DFT results

HSE06 predicts that MgAg2MoSe4 in I-4 (remark: not the ground state) has a mean atomic volume of 27 A^3/atom.
HSE06 predicts that BiRh3Mn2 in P-3m1, #164 has a net magnetic moment μ of 1.7 μB per atom.
PBEsol predicts that ScSrBaSbO6 in R3, #146 (same cell size and shape as BaSrScBiO6) has a C11 of 151.3 GPa, a C12 of 140.0 GPa, a C13 of 60.95 GPa, a C33 of 227.3 GPa and a C44 of -20.67 GPa.
rev-vdW-DF2 predicts that SbP5 in Cm, #8 (-4.5% (001) biaxial strain) has a mean atomic volume of 19 A^3/atom.